Zn2MgSrF8 (space group Cmmm, #65), +0.8% equibiaxial strain in (001); LDA; theoretical direct band gap 4.649 eV
Y2C (space group P63/mmc, #194); rSCAN; electronic DOS in a window of about ±0.2 eV centered on the Fermi energy 0.776 states/eV per atom
ZnGeSe2 (space group P3m1, #156); revM06; theoretical direct band gap 3.260 eV
CaBa2B2O6 (space group R-3m, #166); HSE06+BSE; BSE refractive index at 589 nm 1.896
ScSbO4 (space group P2/c, #13); r²SCAN; mean Sb-site bond distance (CN = 6) 1.998 Å
Al5CoLa (space group P4/mmm, #123), pressure: 4.5 GPa; r²SCAN+rVV10; electronic DOS in a window of about ±0.2 eV centered on the Fermi energy 0.248 states/eV per atom
Sc3NiCu2 (space group Cmmm), -1.5% biaxial strain in the (001) plane; PBEsol (remark: doubtful); strain-induced change in total energy 3.130 meV atom⁻¹
CdSiGeO5 (space group C2/c, #15); HSE06; theoretical energy gap 3.9 eV
FeCaO4 (space group I41/a, #88); AM05 (remark: doubtful: it includes the strain energy of another functional's geometry); formation enthalpy -1.6 eV per atom
Ni2Al3 (space group Immm, #71), -2% equibiaxial strain in (100); r²SCAN+rVV10; mean atomic volume 13 Å³/atom
ordered Al0.75Ga0.25N (space group P-43m, #215); PBEsol; bulk modulus 199 GPa
Cd6Se3STe2 (space group C2, #5); HSE06; ρ_calc 5.463 g/cc; mean nearest-neighbor separation 2.657 Å; unit cell dimension a 6.251 Å; lattice parameter b 18.65 Å; cell length c 6.251 Å; angle β between the conventional lattice vectors a and c 90.02 degrees
BSeF (space group P3m1, #156); rev-vdW-DF2; formation enthalpy -1.3 eV per atom
Ga4InP3As2 (space group R3m, #160); PET-OMAD-S (machine-learned potential); mean atomic volume 22 Å³/atom
GaCuMo2 (space group Pmmm, #47); PBEsol (remark: without LO-TO splitting); highest phonon wavenumber at q = 0 (without LO–TO splitting) 259 1/cm
Ca7MgSi4 (space group P-43m); PET-OMAD-S (machine-learned potential); mean atomic volume 29 Å³/atom
AuAsSe (space group Cm, #8); rVV10; formation enthalpy 0.0 eV per atom
Al3InBN5 (space group R3m, #160); HSE06; theoretical direct band gap 2.416 eV; harmonic average of the effective mass of holes over crystal directions 0.736 m₀
Al6ScY (space group P-6m2, #187); PBEsol; mean atomic volume 18 Å³/atom
V3TiCN3 (space group Pm-3m, #221); SevenNet-l3i5 (machine-learned potential); polycrystalline P-wave velocity 8.251 km/s; isotropic aggregate V_S 3.869 km/s; Debye temperature from elastic constants 625.7 K
Ca2RbO6At (space group R-3, #148), fixed RbSr2O6At cell; EV93; average electronic part of the relative permittivity 3.376; zero-frequency electronic refractive index (directional average) 1.837
Al2AgAsSe2 (space group I-4m2, #119); optB88-vdW; second-order elastic constant C33 83.60 GPa; second-order elastic constant C44 19.42 GPa; isotropic Poisson ratio (VRH) 0.339; polycrystalline P-wave velocity 4.384 km/s; isotropic aggregate V_S 2.165 km/s; Debye temperature from elastic constants 247.8 K
Cu2SiTe3 (space group Cmc21, #36); r²SCAN; mean atomic volume 26 Å³/atom
MoTa5N6 (space group Imm2, #44); PBEsol; electronic DOS in a window of about ±0.4 eV centered on the Fermi energy 0.287 states/eV per atom; G_H 176.1 GPa; Hill-averaged Young's modulus 448.9 GPa; isotropic Poisson ratio (VRH) 0.275; polycrystalline P-wave velocity 6.479 km/s; isotropic aggregate V_S 3.611 km/s
ZnPtVLi (space group F-43m, #216); HSE06; theoretical energy gap 0.8 eV
MgTl2Te4 (space group R-3m); rVV10; second-order elastic constant C33 53.10 GPa; second-order elastic constant C44 7.03 GPa; isotropic Poisson ratio (VRH) 0.347
Ba2AuO2F (space group R-3m); PBEsol; G_H 11.07 GPa; Hill-averaged Young's modulus 30.85 GPa; second-order elastic constant C11 81.09 GPa; second-order elastic constant C12 57.09 GPa; second-order elastic constant C13 39.57 GPa
InCuZr6 (space group Pm-3, #200); HSE06; bulk modulus 98 GPa
Sn2GeSi (space group P-4m2), at 8 GPa; SOGGA (remark: doubtful: the gap is so narrow that the bands may be crossed or inverted); theoretical direct band gap 0.249 eV
CuMgSr2 (space group P4mm, #99); r²SCAN (remark: doubtful); electrical resistivity at 300 K 24 μΩ-cm
rock-salt CsI; G0W0+BSE; BSE refractive index at 589 nm 1.735; vs lab value: CsI (Pm-3m): refractive index 1.8 (298 K, unactivated)
Ag3Pt (space group Pm-3m, #221), -1% uniaxial deformation along [001]; HSE06 (remark: without LO-TO splitting); highest phonon wavenumber at q = 0 (without LO–TO splitting) 175 1/cm